Simulation summary

[DFT-PBEsol] monoclinic indium germanate: calculated band gap = 1.96 eV [measured: band gap = 4.43 eV]